r2SCAN predicts that a Cl_i center in W (Im-3m) (under 1 bar of Cl2, if no compound forms) (remark: not checked against measurements) has a log₁₀ solubility of Cl (Cl/host atomic ratio) at 100 °C of -118.4, a log₁₀ solubility of Cl (Cl/host atomic ratio) at 400 °C of -67.6 and a log₁₀ solubility of Cl (Cl/host atomic ratio) at 800 °C of -44.0. RPBE on rescaled r2SCAN geometries gives interstitial Cl in TiAl3 (I4/mmm) (under 1 bar each of HCl and H2, if no compound forms) (remark: not checked against measurements) a log₁₀ solubility of Cl (Cl/host atomic ratio) at 100 °C of -69.0, a log₁₀ solubility of Cl (Cl/host atomic ratio) at 400 °C of -40.6 and a log₁₀ solubility of Cl (Cl/host atomic ratio) at 800 °C of -27.3. RPBE on rescaled r2SCAN geometries gives a Cl_i center in Ni3Al (Pm-3m) (under 1 bar of Cl2, if no compound forms) (remark: not checked against measurements; run without spin, though r2SCAN would give the crystal moments; the small cell strains the interstitial, raising its energy) a log₁₀ solubility of Cl (Cl/host atomic ratio) at 100 °C of -61.0, a log₁₀ solubility of Cl (Cl/host atomic ratio) at 400 °C of -35.9 and a log₁₀ solubility of Cl (Cl/host atomic ratio) at 800 °C of -24.1. r2SCAN gives a Cl_i center in Mo3Al (Pm-3n) (under 1 bar each of HCl and H2, if no compound forms) (remark: not checked against measurements) a log₁₀ solubility of Cl (Cl/host atomic ratio) at 100 °C of -105.3, a log₁₀ solubility of Cl (Cl/host atomic ratio) at 400 °C of -60.8 and a log₁₀ solubility of Cl (Cl/host atomic ratio) at 800 °C of -40.0. r2SCAN predicts that a Cl_i center in IrAl (Pm-3m) (under 1 bar each of HCl and H2, if no compound forms) (remark: not checked against measurements; the real crystal is probably full of vacancies, unlike this ideal one; the small cell strains the interstitial, raising its energy) has a log₁₀ solubility of Cl (Cl/host atomic ratio) at 100 °C of -133.5, a log₁₀ solubility of Cl (Cl/host atomic ratio) at 400 °C of -76.2 and a log₁₀ solubility of Cl (Cl/host atomic ratio) at 800 °C of -49.5. PBEsol on rescaled r2SCAN geometries gives interstitial Cl in Al3Sc (Pm-3m) (under 1 bar each of HCl and H2, if no compound forms) (remark: not checked against measurements) a log₁₀ solubility of Cl (Cl/host atomic ratio) at 100 °C of -59.2, a log₁₀ solubility of Cl (Cl/host atomic ratio) at 400 °C of -34.5 and a log₁₀ solubility of Cl (Cl/host atomic ratio) at 800 °C of -23.0. RPBE on rescaled r2SCAN geometries predicts that a Cl_i center in NiAl (Pm-3m) (under 1 bar each of HCl and H2, if no compound forms) (remark: not checked against measurements; the small cell strains the interstitial, raising its energy) has a log₁₀ solubility of Cl (Cl/host atomic ratio) at 100 °C of -91.1, a log₁₀ solubility of Cl (Cl/host atomic ratio) at 400 °C of -52.5 and a log₁₀ solubility of Cl (Cl/host atomic ratio) at 800 °C of -34.6. r2SCAN gives a Cl_i center in ZrN (Fm-3m) (Cl takes a site of N and pushes that atom out, under 1 bar each of HCl and H2, if no compound forms) (remark: not checked against measurements; the small cell strains the interstitial, raising its energy) a log₁₀ solubility of Cl (Cl/host atomic ratio) at 100 °C of -104.4, a log₁₀ solubility of Cl (Cl/host atomic ratio) at 400 °C of -60.0 and a log₁₀ solubility of Cl (Cl/host atomic ratio) at 800 °C of -39.3.